Simulation summary

aqueous cleavage of the Si-P bond of SiH2(OH)-PH2 (a cluster model of phosphorus-doped silicon) by F⁻ with NH4⁺, associative reaction path, 1 M etchant as a preformed complex, 3 added explicit waters by ωB97M-V/SMD//B3LYP-D4 (remark: this method missed its lab check) → relative electronic energy of the product complex (separated reactants set to zero) -94.0 kJ mol⁻¹
aqueous cleavage of the Sn-O bond of Sn(OH)3-OGa(OH)2(H2O) (a cluster model of an oxide of In, Ga, Zn or Sn, such as IGZO or ITO) by water, hydrolysis in pure water, 3 additional explicit water molecules by ωB97M-V/SMD//B3LYP-D4 (remark: this method missed its lab check; includes the metal's uptake of water; the metal may hold too few waters; forms with a further bridge, which can be much lower, were left out) → relative electronic energy of the product complex (separated reactants set to zero) -115.4 kJ mol⁻¹
the aqueous cleavage of the Ge-Ge bond of GeH(OH)2-GeH3 (a cluster model of germanium) by OH⁻ with N(CH3)4⁺, 3 further explicit waters, etchant at 1 mol/L, its parts already together, associative path by ωB97M-V/SMD//B3LYP-D4 (remark: this method missed its lab check) → relative electronic energy of the product complex (separated reactants set to zero) -61.7 kJ mol⁻¹